Calculated properties

According to PBEsol, substitutional iron on the carbon site (Fe_C) in 4H-carborundum (4H polytype, quasi-cubic (k) C site, q = +1, 1 unpaired electron, Fe relaxed off-site into an interstitial-plus-vacancy-like configuration) (remark: from a small supercell, whose images affect the defect strongly) has an on-site force constant of Fe (softest direction) of 9.0 eV/Å², an on-site force constant of Fe (intermediate direction) of 21.2 eV/Å² and an on-site force constant of Fe (stiffest direction) of 26.2 eV/Å².